Computed values

According to ωB97M-V//ωB97X-D3(BJ), gaseous CoCp(vtms) (name: (cyclopentadienyl)(vinyltrimethylsilane)cobalt) has a multiplicity of the electronic ground state of 3. According to ωB97M-V//ωB97X-D3(BJ), gaseous FeCpEt(CO)2⁺ (cation of: dicarbonyl(cyclopentadienyl)(ethyl)iron) has a multiplicity of the electronic ground state of 2. At the ωB97M-V//ωB97X-D3(BJ) level, gaseous Nb(CH3NCH2)(N(CH3)2)4 shows a ground-state spin multiplicity (2S+1) of 2.